the gas-phase dissociation AlMe(O2CH)⁺ → Al(O2CH)⁺ + CH3 by ωB97M-V//ωB97X-D3(BJ) (remark: not checked against measurements) => dissociation energy at 0 K 3.91 eV
the gas-phase dissociation ZrCl4(NH3)⁺ → ZrCl4 + NH3⁺ by ωB97M-V//ωB97X-D3(BJ) (remark: not checked against measurements) => dissociation energy at 0 K 1.05 eV
the gas-phase dissociation MnO3⁻ → MnO2⁻ + O by ωB97M-V//ωB97X-D3(BJ) (remark: not checked against measurements; unsure, as CCSD(T) disagrees; the double hybrid and the other functionals disagree) => dissociation energy at 0 K 4.75 eV
the gas-phase dissociation BCl(OtBu)⁺ → B(OtBu)⁺ (as loosely held pieces) + Cl by ωB97M-V//ωB97X-D3(BJ) (remark: not checked against measurements) => dissociation energy at 0 K 5.32 eV
gas-phase dissociation InMe2(NC4H8)⁺ → InMe(NC4H8) + CH3⁺, ligand: pyrrolidino by ωB97M-V//ωB97X-D3(BJ) (remark: not checked against measurements) => dissociation energy at 0 K 5.80 eV
the gas-phase dissociation CHClI⁻ → CHCl + I⁻ by ωB97M-V//ωB97X-D3(BJ) (remark: not checked against measurements; a ground state's spin is unsure) => dissociation energy at 0 K 0.98 eV
gas-phase dissociation HfF4(NH3)⁺ (in loosely held pieces) → HfF4 + NH3⁺ by ωB97M-V//ωB97X-D3(BJ) (remark: not checked against measurements) => dissociation energy at 0 K 0.61 eV
the gas-phase dissociation P(OH)2⁻ (in loosely held pieces) → P(OH)⁻ + OH by ωB97M-V//ωB97X-D3(BJ) (remark: not checked against measurements; a ground state's spin is unsure) => dissociation energy at 0 K 4.03 eV